Simulation summary

a-In–Ga–Zn–O with cation ratio In:Ga:Zn = 2:1:3, O atom (bonded to 1 In, 1 Ga and 2 Zn; 3.12 Å from the defect) at an O vacancy holding one H (charge -1; as H on metal; the missing O was bonded to 2 In and 2 Zn; nearest metals In at 2.2 Å, In at 2.3 Å, Zn at 2.4 Å, Ga at 2.9 Å and Zn at 3.0 Å); DFT (r2SCAN) (remark: not checked against measurements; a learned potential made the glass; it may ionize in a larger cell; metals trap two of the electrons, and in HSE06 such forms are almost never as stable as charge +1; without the cell's charged background, about 0.2 eV higher per unit of positive charge; with the core hole its sign may differ); initial-state O 1s core-level binding energy shift relative to the O average in the defect-free film 0.77 eV; initial-state oxygen 1s core-electron binding energy minus that of the same atom without the defect -0.01 eV